First-principles data

CuAu-I ordered In₀.₅Ga₀.₅As (No. 115), silicon atom occupying an arsenic lattice site, site fraction 1/16 by LDA (remark: doubtful) => substitution energy 1.26 eV